r²SCAN on HSE06 geometries run on w-AlN, S_N, charge 0, spin 1/2, about Cs symmetry, nucleus: Al with 4 N at 1.88 to 1.91 Å, 3.26 Å from the atom with the most spin (remark: the isotropic part lacks core polarization) finished: a_iso(²⁷Al) = 49.0 MHz, b(²⁷Al) = (A_∥ − A_iso)/2 = 1.41 MHz
DD-PBE0 on HSE06 geometries run on alpha-Al2O3 (R-3c), Hf on Al's site next to interstitial H, charge -1, spin 1/2, about C1 symmetry, nucleus: Al with 6 O at 1.84 to 2.00 Å, 3.45 Å from the atom with the most spin (remark: the isotropic part lacks core polarization) finished: a_iso(²⁷Al) = 12.4 MHz, b(²⁷Al) = (A_∥ − A_iso)/2 = 0.69 MHz
DD-PBE0 on HSE06 geometries run on 4H-SiC (P63mc), Al on Si's site next to Ge on Si's site, 4H polytype, charge 0, spin 1/2, on the hexagonal site of Si and the hexagonal site of Si, about C1 symmetry, nucleus: Al with 4 C at 1.96 to 2.01 Å, part of the defect, 2.01 Å from the atom with the most spin (remark: probably depends on the cell's size; the isotropic part lacks core polarization) finished: a_iso(²⁷Al) = -23.4 MHz, b(²⁷Al) = (A_∥ − A_iso)/2 = 6.30 MHz
r²SCAN on HSE06 geometries run on A-type La2O3, Al_La-N_O complex, charge 0, spin 1/2, on the O site with 6 La at a mean 2.73 Å, about Cs symmetry, nucleus: Al with 4 O at 1.79 to 1.81 Å, part of the defect, 3.57 Å from the atom with the most spin (remark: this charge is never the stable one; the isotropic part lacks core polarization) finished: a_iso(²⁷Al) = -1.54 MHz, b(²⁷Al) = (A_∥ − A_iso)/2 = 0.40 MHz
r²SCAN on HSE06 geometries run on cubic Y2O3 (Ia-3), Al_Y-Ca_Y complex, charge 0, spin 1/2, on the Y site with 6 O at a mean 2.28 Å and the Y site with 6 O at a mean 2.28 Å, about C1 symmetry, nucleus: Al with 4 O at 1.83 to 1.88 Å, part of the defect, 2.86 Å from the atom with the most spin (remark: a lower, rearranged state exists; the isotropic part lacks core polarization) finished: a_iso(²⁷Al) = -7.18 MHz, b(²⁷Al) = (A_∥ − A_iso)/2 = 0.37 MHz
r²SCAN on HSE06 geometries run on ordered Hf0.5Zr0.5O2 (Pc), Al_Zr-Va_O complex, polar orthorhombic phase, Hf and Zr in alternate (001) planes, charge 0, spin 1/2, on the O site with 2 Hf and 2 Zr at a mean 2.19 Å, about C1 symmetry, nucleus: Al with 6 O at 1.90 to 2.14 Å, part of the defect, 3.8 Å from the atom with the most spin (remark: the isotropic part lacks core polarization) finished: a_iso(²⁷Al) = 0.74 MHz, b(²⁷Al) = (A_∥ − A_iso)/2 = 0.35 MHz